- Pd3MoSi5 (No. 156): mBEEF V/N 15.8 A^3/atom
- Mo2PbIn2O8 (No. 166): MACE-MPA-0 (machine-learned potential) V/N 19.8 A^3/atom